First-principles data

Task: estimate the r2SCAN+rVV10 result for the band of the umbrella of CH3 bonded to N (one mode per cell) at the reacting site after the step NMe2* → MeN=CH2* + H* (earlier: NMe2 is adsorbed alone) on uncovered (110) face of molybdenum (A<sub>cell</sub> = 1.1 nm²) (remark: such values missed their lab check in r2SCAN+rVV10; the product may have lower forms).
Answer: harm. freq. 1417 cm-1